Relaxed structures from a DFT study of an Al vacancy near the interface of SiO2 on the polar faces of Al0.25Ga0.75N

They can include metastable forms and reference structures, such as a clean host or a free molecule. Learned potentials proposed many of the starting structures, and made any amorphous part.

A periodic cell (Al19Ga59H6N75O73Si33, charge -3), relaxed in r2SCAN:
265
Lattice="11.4786 0 0 -0.4415 11.4701 0 0.8757 -0.6175 24.9292" pbc="T T T"
N 2.277 8.874 0.441
N 8.535 7.2 0.493
N 4.616 11.166 0.574
N 9.43 4.178 0.67
N 6.351 4.791 0.682
N 3.102 5.662 0.674
N 0.159 6.466 0.713
N 7.821 10.397 0.796
N 1.875 0.418 0.873
N 10.375 1.152 0.941
N 7.231 1.883 0.9
N 1.03 3.375 0.892
N 5.466 8.127 0.915
N 10.755 9.589 0.857
N 4.133 2.721 0.988
Ga 7.983 5.409 1.243
Ga 10.306 7.714 1.236
Ga 4.045 9.422 1.156
Ga 3.741 0.903 1.331
Ga 11.169 4.708 1.331
Ga 1.964 7.004 1.271
Ga 7.318 8.586 1.252
Al 1.05 10.071 1.309
Ga 6.796 0.094 1.36
Ga 9 2.429 1.394
Al 9.492 10.884 1.448
Al 0.592 1.663 1.48
Ga 5.915 3.232 1.513
Ga 2.812 4.027 1.456
Al 5.375 7.849 3
N 4.057 9.254 3.148
N 10.269 7.721 3.228
N 7.191 8.485 3.191
N 1.092 9.983 3.225
N 6.769 0.068 3.314
N 3.723 0.85 3.31
N 0.616 1.632 3.347
N 11.165 4.69 3.298
N 8.034 5.445 3.252
N 1.96 7.013 3.28
N 9.428 10.791 3.322
N 8.97 2.405 3.358
N 5.909 3.191 3.443
N 2.793 3.984 3.404
N 4.99 6.189 3.54
Ga 1.95 0.325 3.883
Ga 10.307 1.122 3.929
Ga 4.123 2.663 3.947
Ga 1.028 3.438 3.945
Ga 9.379 4.22 3.916
Al 6.29 4.995 3.908
Al 3.285 5.752 3.909
Ga 0.167 6.484 3.867
Ga 8.48 7.217 3.878
Al 2.397 8.744 3.878
Ga 10.77 9.495 3.861
Ga 7.631 10.232 3.916
Ga 4.569 10.978 3.909
Ga 7.198 1.867 3.958
N 1.931 0.337 5.842
N 6.35 4.933 5.846
N 2.397 8.737 5.827
N 10.765 9.51 5.824
N 10.309 1.106 5.877
N 7.189 1.819 5.915
N 4.109 2.642 5.911
N 0.981 3.433 5.895
N 9.441 4.208 5.884
N 3.186 5.736 5.852
N 0.175 6.449 5.87
N 8.518 7.242 5.852
N 7.622 10.299 5.883
N 4.587 11.005 5.894
N 5.416 8.054 5.969
Ga 5.015 6.272 6.343
Ga 8.97 2.397 6.444
Al 11.176 4.692 6.446
Al 1.922 6.977 6.423
Ga 10.287 7.733 6.44
Ga 1.054 10.02 6.437
Ga 9.415 10.774 6.436
Al 6.758 0.069 6.471
Ga 3.701 0.836 6.468
Ga 0.606 1.62 6.459
Ga 5.898 3.18 6.482
Ga 2.773 3.956 6.45
Ga 8.071 5.461 6.509
Ga 7.144 8.488 6.489
Al 4.152 9.239 6.457
N 11.176 4.659 8.347
N 6.754 0.099 8.387
N 0.638 1.575 8.421
N 8.97 2.382 8.382
N 2.8 3.906 8.407
N 1.919 6.96 8.353
N 10.269 7.762 8.409
N 4.152 9.25 8.407
N 1.05 10.09 8.424
N 9.428 10.768 8.394
N 3.662 0.882 8.45
N 5.862 3.211 8.462
N 8.038 5.44 8.488
N 5.059 6.223 8.518
N 7.154 8.479 8.505
Al 4.113 2.673 8.935
Ga 0.106 6.456 8.926
Ga 2.371 8.764 8.907
Al 1.941 0.363 9.019
Ga 10.301 1.104 8.957
Ga 7.201 1.9 9.014
Ga 1.029 3.388 9.027
Ga 9.407 4.162 9.015
Ga 3.294 5.676 9.001
Ga 10.764 9.526 9.041
Ga 7.647 10.271 8.996
Ga 4.555 11.037 9.02
Al 6.309 4.95 9.116
Ga 8.509 7.234 9.108
Al 5.417 7.989 9.087
N 4.081 2.714 10.789
N 10.296 1.118 10.877
N 9.43 4.095 10.941
N 0.142 6.479 10.864
N 2.347 8.682 10.858
N 7.68 10.291 10.931
N 1.966 0.375 10.986
N 7.255 1.906 10.979
N 0.988 3.3 10.987
N 3.198 5.708 11.028
N 4.528 11.018 11.032
N 6.316 4.921 11.108
Al 1.872 6.94 11.129
N 8.535 7.234 11.066
N 10.811 9.564 11.062
N 5.338 8.074 11.152
Ga 3.774 0.976 11.439
Ga 6.785 0.114 11.531
Ga 11.197 4.667 11.509
Ga 1.155 10.034 11.527
Ga 9.426 10.824 11.477
Al 0.541 1.536 11.553
Al 9.014 2.361 11.556
Ga 5.822 3.077 11.575
Al 3.94 9.32 11.646
Ga 2.745 3.886 11.653
Ga 8.155 5.399 11.662
Ga 10.328 7.73 11.736
Ga 7.206 8.533 11.679
Ga 4.972 6.213 11.778
O 5.124 2.014 13.057
O 2.705 9.722 13.116
O 11.715 0.964 13.183
H 2.786 3.755 13.175
H 10.561 7.856 13.247
O 6.955 -0.059 13.307
O 9.306 2.127 13.257
O 11.391 5.123 13.261
O 8.694 5.253 13.391
O 7.528 8.915 13.459
O 4.997 6.049 13.626
O 9.094 11.035 13.794
Si 10.296 1.076 13.961
Si 7.514 10.408 14.045
Si 10.09 5.237 14.184
Si 5.244 2.291 14.654
O 3.311 7.712 14.69
Si 3.024 9.29 14.686
O 6.408 3.442 14.802
O 4.392 10.089 14.935
Si 4.167 6.359 14.966
O 3.765 2.719 15.168
O 10.172 4.014 15.24
O 3.014 5.236 15.241
O 10.112 6.554 15.173
O 10.641 1.468 15.497
O 5.658 1.043 15.59
O 6.932 10.467 15.572
O 1.178 3.238 15.685
Si 2.714 3.754 15.821
O 1.886 9.558 15.81
O 7.775 5.596 15.914
Si 5.398 10.935 15.871
Si 11.089 2.958 16.01
Si 7.152 4.081 16.094
O 5.077 6.56 16.34
Si 8.971 6.678 16.292
O 8.652 8.275 16.519
O 10.927 9.677 16.647
O 8.17 3.01 16.753
O 5.965 4.263 17.19
Si 0.977 9.402 17.16
O 2.998 3.802 17.389
Si 9.48 9.409 17.353
O 4.923 10.573 17.364
O 10.657 3.065 17.583
O 8.616 10.759 17.632
Si 5.61 5.764 17.684
O 9.493 6.193 17.747
O 1.068 7.94 17.901
Si 9.103 2.975 18.091
O 1.46 10.544 18.223
O 6.942 6.295 18.497
O 4.402 5.645 18.737
Si 3.141 4.618 18.757
O 9.881 8.921 18.845
Si 5.386 -0.448 18.921
O 8.914 1.597 18.888
O 1.835 5.551 18.95
Si 8.456 5.8 18.935
Si 8.488 0.049 18.976
O 4.489 0.896 19.089
O 8.612 4.184 19.066
O 6.913 -0.039 19.181
Si 1.388 7.074 19.274
Si 1.709 -0.37 19.756
O 3.398 3.432 19.802
O 4.468 9.73 19.791
O 2.116 1.181 19.951
O 2.624 7.827 19.978
Si 3.602 1.855 20.085
O 11.203 10.887 20.139
Si 9.977 9.847 20.189
O 8.922 6.532 20.281
O 11.583 6.885 20.257
O 8.673 10.781 20.271
Si 3.292 9.099 20.735
O 2.16 10.258 20.794
Si 10.209 7.128 21.084
O 10.102 8.729 21.315
O 4.372 1.878 21.48
O 5.739 -0.288 22.109
O 3.663 8.614 22.23
Si 5.267 1.165 22.615
O 10.097 6.462 22.561
O 2.817 4.821 23.139
O 5.36 4.189 23.236
O 6.485 1.933 23.326
O 8.825 4.148 23.278
O 11.522 4.311 23.277
O 1.529 7.363 23.255
O 10.234 1.957 23.356
O 6.151 8.619 23.359
O 8.226 -0.564 23.466
O 1.559 0.891 23.487
O 8.81 8.354 23.546
O 7.404 6.296 23.551
Si 2.712 8.389 23.57
O 2.071 9.905 23.614
Ga 6.039 10.382 23.551
O 10.364 10.403 23.552
O 4.121 0.726 23.745
Ga 1.271 5.578 23.696
O 4.716 6.627 23.691
Si 8.97 6.757 23.711
Si 10.226 3.51 23.779
Ga 7.043 3.754 23.782
Ga 11.293 0.637 23.902
Si 4.214 5.072 23.903
Si 2.731 -0.027 24.045
Si 8.899 9.894 23.958
Si 6.156 7.227 24.113
H 8.038 1.283 24.806
H 1.958 2.751 24.798
H 11.584 9.053 24.763
H 5.094 2.171 24.905

A periodic cell (Al19Ga59H6N75O73Si33, charge +2, net moment 1 μB), relaxed in r2SCAN:
265
Lattice="11.4786 0 0 -0.4415 11.4701 0 0.8757 -0.6175 24.9292" pbc="T T T"
N 2.375 8.853 0.449
N 8.604 7.254 0.492
N 4.649 11.136 0.539
N 5.568 8.202 0.624
N 9.498 4.216 0.7
N 1.925 0.447 0.838
N 7.237 2.062 0.783
N 0.308 6.472 0.786
N 10.814 9.625 0.82
N 7.855 10.443 0.826
N 10.415 1.186 0.9
N 4.114 2.725 0.913
N 1.087 3.411 0.891
N 3.596 5.792 1.161
Ga 10.424 7.785 1.244
Ga 4.185 9.343 1.195
Ga 6.813 0.136 1.294
Ga 3.768 0.845 1.315
Ga 7.259 8.613 1.294
Al 1.119 10.098 1.27
Ga 9.06 2.435 1.399
Ga 11.269 4.736 1.414
Ga 8.396 5.597 1.368
Ga 2.033 7.134 1.41
Al 9.538 10.912 1.442
Al 0.633 1.667 1.466
Ga 5.832 3.121 1.494
Ga 2.8 3.966 1.541
N 4.877 5.763 1.839
N 8.031 5.487 3.217
N 4.901 6.158 3.211
N 10.293 7.753 3.209
N 7.179 8.523 3.241
N 4.111 9.265 3.203
N 1.125 10.014 3.189
N 6.79 0.136 3.25
N 3.745 0.887 3.276
N 0.639 1.658 3.322
N 8.989 2.434 3.326
N 11.182 4.718 3.329
N 9.47 10.825 3.304
N 5.917 3.239 3.355
N 2.794 3.994 3.434
N 1.962 7.061 3.35
Al 5.427 8.042 3.796
Ga 1.967 0.349 3.899
Ga 10.342 1.141 3.949
Al 6.328 4.981 3.916
Ga 0.154 6.522 3.938
Ga 8.529 7.304 3.918
Al 2.4 8.814 3.926
Ga 10.809 9.541 3.882
Ga 7.677 10.319 3.911
Ga 4.598 11.051 3.916
Ga 7.235 1.891 3.963
Ga 4.122 2.662 3.993
Ga 1.017 3.427 4.008
Ga 9.414 4.212 3.963
Al 3.171 5.752 3.993
N 5.415 8.022 5.717
N 1.951 0.365 5.83
N 6.33 4.998 5.786
N 8.535 7.269 5.844
N 2.414 8.771 5.831
N 10.789 9.537 5.817
N 10.327 1.137 5.868
N 7.199 1.867 5.882
N 4.133 2.668 5.901
N 0.994 3.46 5.915
N 9.444 4.238 5.879
N 3.232 5.774 5.851
N 0.187 6.475 5.882
N 7.63 10.336 5.858
N 4.617 11.028 5.87
Al 6.776 0.111 6.492
Ga 3.714 0.85 6.505
Ga 0.624 1.633 6.513
Ga 8.989 2.414 6.481
Ga 5.912 3.209 6.512
Ga 2.785 3.97 6.5
Al 11.188 4.721 6.495
Ga 8.084 5.491 6.534
Ga 5.018 6.269 6.523
Al 1.93 7.017 6.462
Ga 10.313 7.776 6.496
Ga 7.172 8.529 6.49
Al 4.158 9.27 6.452
Ga 1.067 10.06 6.492
Ga 9.439 10.801 6.466
N 1.935 6.98 8.342
N 6.772 0.128 8.378
N 3.684 0.901 8.441
N 0.66 1.59 8.438
N 8.986 2.4 8.385
N 5.877 3.246 8.446
N 2.819 3.933 8.415
N 11.189 4.688 8.363
N 10.287 7.793 8.426
N 7.14 8.498 8.447
N 4.195 9.246 8.358
N 1.079 10.115 8.44
N 9.451 10.783 8.39
N 8.041 5.461 8.469
N 5.07 6.261 8.496
Ga 2.395 8.777 8.941
Ga 10.318 1.115 9.003
Ga 7.218 1.923 9.047
Al 4.128 2.689 8.965
Ga 9.423 4.182 9.044
Ga 0.127 6.484 8.98
Ga 7.67 10.299 9.013
Ga 4.574 11.057 9.046
Al 1.972 0.386 9.086
Ga 1.036 3.406 9.07
Ga 3.279 5.704 9.059
Ga 8.522 7.26 9.118
Ga 10.791 9.559 9.113
Al 6.329 4.968 9.153
Al 5.432 8.025 9.163
N 4.098 2.742 10.791
N 10.31 1.129 10.898
N 9.44 4.114 10.944
N 0.164 6.504 10.896
N 2.373 8.699 10.864
N 7.706 10.3 10.922
N 2.009 0.406 11.024
N 7.262 1.927 10.988
N 1 3.322 11.003
N 3.211 5.736 11.031
N 8.545 7.253 11.05
N 4.542 11.035 11.021
N 6.325 4.942 11.1
N 5.353 8.088 11.144
N 10.841 9.593 11.1
Al 1.886 6.97 11.227
Ga 6.804 0.119 11.531
Ga 11.205 4.684 11.547
Ga 3.824 1.02 11.554
Al 0.562 1.55 11.589
Al 9.029 2.38 11.58
Ga 5.827 3.093 11.594
Ga 1.196 10.068 11.617
Ga 9.442 10.842 11.575
Ga 2.759 3.904 11.67
Ga 8.167 5.42 11.677
Ga 7.227 8.548 11.689
Al 3.955 9.349 11.665
Ga 4.985 6.224 11.814
Ga 10.336 7.754 11.77
O 5.055 1.939 13.024
O 2.65 9.769 13.103
O 11.72 0.955 13.199
H 2.814 3.791 13.185
O 6.952 -0.07 13.297
O 9.311 2.129 13.267
O 11.391 5.135 13.286
H 10.526 7.863 13.285
O 8.692 5.25 13.387
O 7.543 8.905 13.452
O 5 6.014 13.632
O 9.098 11.029 13.726
Si 10.3 1.078 13.976
Si 7.513 10.398 14.038
Si 10.079 5.224 14.206
Si 5.182 2.238 14.641
O 3.254 7.672 14.555
Si 2.991 9.256 14.661
O 6.362 3.377 14.756
Si 4.124 6.342 14.947
O 4.399 10 14.865
O 3.704 2.686 15.122
O 10.131 3.983 15.233
O 2.982 5.212 15.222
O 10.084 6.536 15.192
O 10.612 1.438 15.516
O 5.582 0.979 15.556
O 6.927 10.457 15.555
O 1.13 3.225 15.677
Si 2.667 3.728 15.794
O 1.872 9.508 15.798
Si 5.371 10.876 15.818
O 7.727 5.56 15.887
Si 11.048 2.939 16.023
Si 7.095 4.046 16.053
O 5.007 6.582 16.328
Si 8.918 6.638 16.288
O 8.588 8.231 16.519
O 10.885 9.602 16.622
O 8.102 2.981 16.741
O 5.888 4.255 17.122
Si 0.933 9.325 17.124
Si 9.437 9.356 17.334
O 4.88 10.492 17.301
O 2.966 3.757 17.362
O 10.596 3.048 17.589
Si 5.558 5.752 17.647
O 8.591 10.716 17.621
O 9.435 6.145 17.749
O 1.044 7.859 17.854
Si 9.037 2.937 18.074
O 1.403 10.436 18.226
O 6.885 6.252 18.494
Si 3.105 4.587 18.712
O 4.36 5.615 18.72
O 9.837 8.867 18.835
Si 4.899 10.972 18.835
Si 8.436 0.011 18.942
O 8.855 1.561 18.883
Si 8.393 5.744 18.919
O 4.426 0.844 19.003
O 1.798 5.502 18.965
O 6.854 -0.072 19.141
O 8.53 4.127 19.08
Si 1.352 7.031 19.233
Si 1.641 -0.439 19.725
O 4.423 9.695 19.735
O 1.999 1.136 19.824
O 3.355 3.395 19.773
Si 3.48 1.795 19.928
O 2.554 7.803 19.994
O 11.549 6.866 20.233
Si 9.904 9.797 20.168
O 11.161 10.801 20.191
O 8.878 6.423 20.309
O 8.611 10.748 20.258
Si 3.255 9.086 20.677
O 2.151 10.273 20.804
Si 10.172 7.09 21.024
O 9.988 8.674 21.311
O 4.152 1.741 21.399
O 5.722 -0.41 22.004
O 3.674 8.611 22.199
Si 5.179 1.033 22.368
O 10.157 6.446 22.559
O 6.483 1.948 22.728
O 6.206 8.577 22.983
Ga 7.226 3.499 23.121
O 1.712 7.209 23.255
O 10.307 1.974 23.381
O 11.674 4.304 23.351
O 7.538 6.267 23.424
Ga 6.035 10.288 23.444
O 1.638 0.899 23.469
O 8.864 4.078 23.477
Si 2.777 8.367 23.533
O 10.365 10.419 23.538
O 8.187 -0.524 23.565
O 4.907 6.472 23.619
O 8.813 8.393 23.606
O 4.219 0.681 23.697
Si 9.057 6.817 23.672
O 2.089 9.857 23.668
Ga 11.376 0.619 23.843
Si 10.371 3.503 23.817
Ga 1.487 5.5 23.801
O 3.13 4.581 23.895
Si 6.312 7.285 23.875
Si 2.798 -0.045 24.003
Si 8.907 9.939 23.981
O 5.884 4.098 24.139
Si 4.606 5.051 24.285
H 8.113 1.333 24.692
H 11.621 9.094 24.728
H 4.974 2.145 24.828
H 2.034 2.804 24.799

A periodic cell (Al19Ga59H6N75O73Si33, charge +2, net moment 1 μB), relaxed in r2SCAN:
265
Lattice="11.4786 0 0 -0.4415 11.4701 0 0.8757 -0.6175 24.9292" pbc="T T T"
N 5.349 4.601 0.125
N 4.147 4.895 0.081
N 2.308 8.88 0.445
N 8.53 7.214 0.5
N 4.633 11.043 0.579
N 9.46 4.174 0.673
N 0.205 6.444 0.675
N 1.876 0.411 0.843
N 7.244 1.966 0.802
N 1.104 3.407 0.804
N 5.493 8.065 0.754
N 10.766 9.593 0.826
N 7.819 10.373 0.847
N 10.395 1.163 0.904
N 4.13 2.482 0.96
Ga 10.318 7.77 1.225
Ga 6.797 0.106 1.316
Ga 11.25 4.695 1.346
Ga 1.752 7.29 1.346
Ga 7.209 8.57 1.347
Ga 4.159 9.292 1.269
Al 1.047 10.111 1.291
Ga 3.735 0.703 1.377
Al 0.616 1.663 1.443
Ga 9.032 2.4 1.4
Ga 5.86 3.104 1.437
Ga 2.881 3.842 1.393
Ga 8.38 5.545 1.373
Al 9.5 10.892 1.444
N 8.069 5.475 3.228
N 2.001 7.042 3.223
N 10.305 7.736 3.194
N 1.122 9.996 3.196
N 6.794 0.129 3.274
N 3.737 0.854 3.321
N 0.658 1.669 3.301
N 9.001 2.427 3.33
N 5.935 3.251 3.325
N 2.85 4.028 3.292
N 11.205 4.706 3.27
N 7.206 8.536 3.285
N 4.129 9.268 3.254
N 9.481 10.826 3.308
N 5.041 6.258 3.537
Ga 1.961 0.345 3.913
Ga 10.358 1.147 3.943
Ga 4.155 2.666 3.942
Ga 1.068 3.447 3.947
Al 6.363 4.98 3.932
Al 3.266 5.763 3.911
Ga 0.167 6.494 3.903
Ga 8.539 7.291 3.932
Al 5.466 8.06 3.884
Al 2.422 8.809 3.917
Ga 10.805 9.531 3.885
Ga 7.692 10.329 3.933
Ga 7.236 1.898 3.956
Ga 9.442 4.2 3.952
Ga 4.61 11.05 3.956
N 1.955 0.361 5.838
N 6.365 4.985 5.813
N 3.244 5.776 5.802
N 0.214 6.475 5.845
N 5.447 8.063 5.798
N 2.426 8.761 5.818
N 10.8 9.534 5.817
N 10.346 1.142 5.864
N 7.212 1.869 5.882
N 4.144 2.678 5.863
N 1.029 3.468 5.863
N 9.474 4.239 5.87
N 8.555 7.269 5.857
N 7.651 10.346 5.879
N 4.628 11.036 5.902
Al 1.952 7.01 6.446
Al 6.792 0.117 6.506
Ga 3.722 0.866 6.497
Ga 0.641 1.647 6.499
Ga 9.003 2.416 6.475
Ga 5.924 3.205 6.511
Ga 2.809 3.98 6.476
Al 11.219 4.718 6.472
Ga 8.112 5.487 6.542
Ga 5.039 6.274 6.507
Ga 10.334 7.772 6.492
Ga 7.205 8.542 6.523
Al 4.166 9.283 6.481
Ga 1.077 10.054 6.492
Ga 9.459 10.808 6.473
N 11.212 4.691 8.343
N 1.953 6.982 8.328
N 6.787 0.133 8.391
N 3.696 0.912 8.437
N 0.676 1.601 8.428
N 9 2.405 8.381
N 5.889 3.247 8.446
N 2.836 3.94 8.395
N 10.309 7.792 8.424
N 4.2 9.255 8.381
N 1.094 10.116 8.44
N 9.469 10.788 8.397
N 8.063 5.464 8.476
N 5.085 6.266 8.493
N 7.163 8.504 8.473
Ga 10.335 1.122 9.001
Al 4.14 2.696 8.964
Ga 9.445 4.184 9.039
Ga 0.149 6.484 8.976
Ga 2.404 8.777 8.951
Ga 7.688 10.308 9.028
Al 1.986 0.393 9.081
Ga 7.233 1.93 9.051
Ga 1.057 3.412 9.063
Al 6.343 4.972 9.149
Ga 3.297 5.709 9.053
Ga 8.544 7.263 9.128
Ga 10.807 9.562 9.116
Ga 4.584 11.068 9.053
Al 5.446 8.029 9.168
N 4.108 2.749 10.79
N 10.323 1.136 10.896
N 9.456 4.119 10.94
N 0.181 6.505 10.893
N 2.383 8.701 10.876
N 7.72 10.309 10.936
N 2.02 0.412 11.021
N 7.274 1.934 10.993
N 1.014 3.327 10.998
N 3.224 5.74 11.027
N 4.552 11.043 11.029
N 6.337 4.948 11.099
N 8.563 7.259 11.059
N 10.855 9.598 11.104
Al 1.9 6.971 11.239
N 5.365 8.093 11.152
Ga 6.815 0.127 11.539
Ga 11.218 4.687 11.548
Ga 3.834 1.029 11.56
Al 0.573 1.555 11.589
Al 9.042 2.386 11.579
Ga 5.837 3.1 11.597
Ga 1.208 10.075 11.626
Ga 9.457 10.849 11.581
Ga 2.771 3.91 11.67
Ga 8.18 5.422 11.675
Ga 7.24 8.554 11.698
Al 3.967 9.355 11.672
Ga 4.997 6.228 11.815
Ga 10.354 7.758 11.773
O 5.051 1.946 13.028
O 2.652 9.784 13.116
O 11.726 0.954 13.198
H 2.818 3.8 13.186
O 6.954 -0.063 13.306
O 9.323 2.135 13.266
O 11.392 5.141 13.287
H 10.555 7.865 13.288
O 8.694 5.246 13.387
O 7.546 8.912 13.464
O 4.994 6.011 13.633
O 9.101 11.036 13.735
Si 10.308 1.082 13.979
Si 7.515 10.406 14.05
Si 10.079 5.228 14.209
O 3.245 7.673 14.542
Si 5.179 2.242 14.647
Si 2.99 9.258 14.673
O 6.363 3.378 14.757
Si 4.118 6.346 14.947
O 4.402 9.991 14.889
O 3.705 2.696 15.134
O 10.132 3.988 15.236
O 2.979 5.217 15.235
O 10.08 6.541 15.192
O 10.617 1.443 15.519
O 5.574 0.979 15.56
O 6.926 10.465 15.567
O 1.129 3.229 15.684
Si 2.665 3.734 15.81
O 1.882 9.5 15.826
Si 5.368 10.88 15.837
O 7.724 5.57 15.885
Si 11.047 2.945 16.03
Si 7.089 4.057 16.054
O 5 6.598 16.325
Si 8.916 6.646 16.291
O 8.598 8.242 16.528
O 10.895 9.613 16.644
O 8.096 2.994 16.746
O 5.874 4.268 17.114
Si 0.941 9.337 17.154
O 4.877 10.507 17.323
O 2.95 3.761 17.381
Si 9.445 9.363 17.35
O 10.59 3.054 17.594
Si 5.544 5.763 17.645
O 8.598 10.723 17.635
O 9.426 6.152 17.753
O 1.039 7.875 17.898
Si 9.031 2.949 18.08
O 1.41 10.46 18.247
O 6.872 6.264 18.485
Si 3.099 4.589 18.732
O 4.343 5.63 18.714
O 8.847 1.571 18.886
Si 8.376 5.753 18.919
O 9.846 8.877 18.854
Si 4.904 10.98 18.862
Si 8.441 0.019 18.954
O 4.438 0.853 19.042
O 1.788 5.501 19
O 8.525 4.14 19.082
O 6.863 -0.082 19.159
Si 1.338 7.028 19.269
Si 1.648 -0.417 19.75
O 3.363 3.405 19.797
O 4.423 9.702 19.766
O 2.032 1.148 19.892
Si 3.517 1.811 19.986
O 2.548 7.793 20.03
Si 9.911 9.81 20.186
O 11.166 10.817 20.211
O 8.849 6.453 20.302
O 11.535 6.859 20.277
O 8.621 10.763 20.272
Si 3.243 9.09 20.69
O 2.142 10.271 20.824
Si 10.137 7.099 21.038
O 9.983 8.685 21.333
O 4.233 1.781 21.437
O 5.811 -0.332 22.041
O 3.644 8.629 22.226
O 5.524 4.45 22.334
Si 5.188 1.064 22.479
O 10.067 6.433 22.567
Ga 6.997 3.713 23.128
O 6.097 8.536 23.147
O 6.321 1.995 23.198
O 1.601 7.259 23.238
O 11.52 4.279 23.283
O 10.215 1.925 23.372
O 2.892 4.616 23.367
Si 4.432 4.968 23.36
O 1.567 0.892 23.492
O 8.751 4.057 23.457
O 7.412 6.216 23.511
Si 2.695 8.384 23.52
Ga 6 10.282 23.493
O 8.165 -0.575 23.584
Ga 1.297 5.52 23.64
O 8.714 8.341 23.598
O 10.331 10.361 23.585
O 4.143 0.58 23.683
Si 8.954 6.766 23.683
O 1.969 9.843 23.655
Ga 11.299 0.59 23.843
Si 10.234 3.465 23.776
O 4.71 6.5 23.78
Si 2.718 -0.076 24.006
Si 6.183 7.218 23.997
Si 8.865 9.876 24.002
H 8.11 1.295 24.706
H 1.986 2.75 24.707
H 11.582 9.08 24.735
H 5.071 1.855 24.874
